{"compound": "monoclinic ordered W0.25Mo0.75", "space_group": "P2/m", "system": "(001) plane strained biaxially by +1.5%", "method": "PBEsol", "longest W–neighbour distance in the first coordination sphere [angstrom]": 2.761, "out-of-plane strain normal to (001) [%]": -1.294}
{"compound": "rhombohedral KO3Cl", "space_group": "R3m", "system": "cell parameters taken from KO3Br", "method": "PBE", "nearest-neighbor distance averaged over all atoms [angstrom]": 1.794, "mean bond length between the Cl site and its 3 nearest neighbours [angstrom]": 1.512}
{"compound": "tetragonal GeCuTe2", "space_group": "P4/mmm", "method": "PET-OMat-S (machine-learned potential)", "Voigt–Reuss–Hill shear modulus [GPa]": 21.35, "Young's modulus (Voigt–Reuss–Hill average) [GPa]": 56.68, "elastic stiffness constant C11 [GPa]": 79.18, "elastic stiffness constant C12 [GPa]": 61.42, "elastic stiffness constant C13 [GPa]": 23.90, "elastic stiffness constant C33 [GPa]": 115.6}
{"compound": "NiAs-type NbS", "space_group": "P63/mmc", "system": "+3% biaxial strain in the (0001) plane, other dimensions held", "method": "r2SCAN", "lowest zone-center optical phonon frequency (negative if imaginary) [cm-1]": 134.3}
{"compound": "trigonal CoAg2Al", "space_group": "P3m1", "system": "ε_[11-20] = +1.5%, uniaxial", "method": "PET-OMat-S (machine-learned potential)", "ΔE vs. the undeformed cell [meV atom⁻¹]": 0.972, "uniaxial normal stress (compression negative) [GPa]": 1.295}
{"compound": "cubic Cs3Bi", "space_group": "Fm-3m", "system": "at a pressure of 2 GPa", "method": "LDA", "computed electronic band gap [eV]": 0.69, "expt.": "Cs3Bi (phase not stated) at ambient pressure: band gap 0.5 eV"}
{"compound": "rhombohedral La2ScAlO6", "space_group": "R-3", "method": "PBE", "formation energy per atom [eV atom⁻¹]": -3.41}
{"compound": "orthorhombic TaNbO5", "space_group": "Cmcm", "system": "at a pressure of 8 GPa", "method": "PBEsol", "computed electronic band gap [eV]": 2.53}